DFT results

Within r2SCAN+U, ZnMn4O5 [P63mc, #186] is found to have a theoretical band gap of 0.77 eV. CuZrNS [Pmn21] was studied in r²SCAN, where its formation energy equals -1.26 eV per atom. Within r²SCAN, Fe3Al2 [I41/amd] is found to have a bulk modulus of 145 GPa. Within r²SCAN, NbO(PO4) [P4/n] is found to have a shear modulus of 59 GPa and a Young's modulus of 134 GPa. Within PBEsol, SiB10P10 [I41md, #109] is found to have a magnetic moment of 0.00 μB per atom. Co2NiCu3As3 [P21/m, #11] was studied in r2SCAN+rVV10 (remark: the magnetic order is undecided), where its magnetic moment equals 0.08 μB per atom. Within r²SCAN, the (010) surface of LiLa4MoTc2O12 [P-1] (remark: may be polar) is found to have a surface energy of 1.45 J/m². Within r2SCAN+rVV10, CuAl2SiTe6 [P1, #1] is found to have a theoretical least direct gap of 0.84 eV. Within r²SCAN, Hf2V5Ni3 [Pmma, #51] is found to have a largest atomic moment of 1.07 μB, a magnetisation of 0.00 T and a size of the spin polarisation at Fermi level of 0.00 %. Within r2SCAN+rVV10, Ba4Ti3Si(BO3)8 [R-3c, #167] is found to have a magnetic moment of 0.00 μB per atom. Sr3LaScN4 [P21/c, #14] was studied in r2SCAN+rVV10, where its volume equals 19.0 Å³ per atom. Within r²SCAN, PuCuHg [P-62m, #189] is found to have a density of 13.13 g/cm³, an energy above competing phases of 64 meV/atom, a cohesive energy of 2.72 eV/atom and a states at Fermi level of 0.77 per eV per atom.